crystal & system & theory & remark & bond length d_N–H in the product for the bond formed in the reaction [Å] \\
\hline
a-Si3N4 with coverages of 4.3 nm⁻² for F and 4.3 nm⁻² for NH & etch step (*N)SiF3 + HF(g) + H2O(g) → *NH + H2O(g) + SiF4(g) (HF breaking the last Si-N back bond, with H2O as the proton's relay; once the site has reacted with 2 HF), at the Si atom initially coordinated to three F at 1.57, 1.57 and 1.58 Å and one N at 1.68 Å, breaking the 1.68 Å bond, 1.16 nm² supercell & r2SCAN+rVV10 & its edge-sharing tetrahedra may be unusually reactive; one patch of a glass that a learned potential made; one site of one small amorphous model; the reference surface relaxed to a lower form; the surface is metastable, as it has a lower form & 1.01 \\